First-principles data

wurtzite gallium(III) nitride, complex formed by a P atom occupying a N lattice site and a Mn atom occupying a Ga lattice site, charge +2, spin 1, about C3v symmetry, nucleus: Ga with 4 N at 1.93 to 1.95 Å, 5.77 Å from the atom with the most spin, mean of 6 alike by DD-PBE0 on HSE06 geometries (remark: the isotropic part lacks core polarization) => isotropic hyperfine parameter a(⁶⁹Ga) 2.03 MHz, ⁶⁹Ga anisotropic hyperfine parameter b (A∥ = a + 2b) 0.17 MHz
β-gallium(III) oxide (C2/m, #12), Re atom occupying a Ga lattice site, charge +2, spin 1, on the Ga site with 6 O at a mean 2.00 Å, about C1 symmetry, nucleus: Ga with 4 O at 1.81 to 1.90 Å, 3.42 Å from the atom with the most spin by DD-PBE0 on HSE06 geometries (remark: the isotropic part lacks core polarization) => isotropic hyperfine parameter a(⁶⁹Ga) 16.1 MHz, ⁶⁹Ga anisotropic hyperfine parameter b (A∥ = a + 2b) 1.64 MHz